DFT results

[r²SCAN+rVV10 with HSE06 band edges] 1T-HfS2 [P-3m1], Mo on Hf's site, in the growth that favours it most (remark: further charges may be stable): formation energy with Fermi level in mid gap = 1.67 eV
[r²SCAN] Ca11Al14O32 [C2], (110) surface, ending in CaAlO2 over 2 O and, on the other side, ending in O over O and Ca2Al: mean surface energy = 1.33 J/m², mean tensile surface stress averaged over directions = 0.1 N/m
[r²SCAN with HSE06 band edges] Y3ScO6 [R-3], interstitial H (remark: further charges may be stable): transition level above valence band (+1/-1) = 3.69 eV, transition level below conduction band (+1/-1) = 2.53 eV
[r²SCAN+rVV10] NaTl₂TaS₄ [Pmn2₁]: formation energy = -0.92 eV per atom
[r²SCAN with HSE06 band edges] AgAuO₂ [P2₁/c], Cd on the Ag site, reservoirs: phases into which the host would decompose: formation energy with Fermi level in mid gap = 1.08 eV
[r²SCAN with HSE06 band edges] Li2Pt(IO3)6 [P3], Zn on Li's site, site 1a at 0 0 0: transition level above valence band (+1/0) = 2.31 eV, transition level below conduction band (+1/0) = 1.23 eV
[r²SCAN] strontium orthogermanate(111) [Fddd], terminated by Sr over O: surface energy = 0.73 J/m²
[r²SCAN] ZrCo₃B₂(101̄1) [R3̄m], terminated by 2 B over Zr: work function = 4.64 eV